formula	symmetry	method	remark	enthalpy of formation [eV atom⁻¹]
MgIrRuMnC	#47	DFT-PBEsol	not the ground state	-0.1